First-principles data

| crystal | symmetry | case | theory | computed Kane energy parameter of the lowest vertical band-to-band transition [eV] |
|---|---|---|---|---|
| Li5Nb5WO18 | P1, #1 | gap: HSE06, wavelength: 546, thickness: 500 | r²SCAN | 0.14 |